Computed values

Q: What does PBE+SOC give for rock-salt columbium carbide (Fm-3m, No. 225) (-0.8% (001) biaxial strain)?
A: The mean density of states in a window of roughly ±0.2 eV centred on E_F is 0.363 states/eV per atom and the average v_F is 8.072 10⁵ m/s.

Task: estimate the SCAN result for Mg4As2Te (P4/mmm).
Answer: mean density of states in a window of roughly ±0.2 eV centred on E_F 0.420 states/eV per atom

Q: What does rev-vdW-DF2 give for ReS3SeTi (P3m1, No. 156)?
A: The mean density of states in a window of roughly ±0.2 eV centred on E_F is 0.648 states/eV per atom.

Task: estimate the GGA-PBE result for CuNiSeTe (R3m, No. 160) (under 12 GPa pressure).
Answer: mean density of states in a window of roughly ±0.2 eV centred on E_F 0.567 states/eV per atom and average v_F 5.899 10⁵ m/s